First-principles data

oxygen vacancy, low-density amorphous InGaZnO₄, 5.24 g/cc, number of atoms: 168, sample index: 5
functional: HISS + transition-state theory with r2SCAN prefactors
remark: a learned potential made the glass; not checked against measurements; the highest saddle's energy is only estimated; corrected for the glass's own relaxation
log10 of the defect's diffusivity in cm²/s (charge +2, at 100 °C): -30.2
log10 of the defect's diffusivity in cm²/s (charge +2, at 200 °C): -23.8
log10 of the defect's diffusivity in cm²/s (charge +2, at 300 °C): -19.6
log10 of the defect's diffusivity in cm²/s (charge +2, at 400 °C): -16.7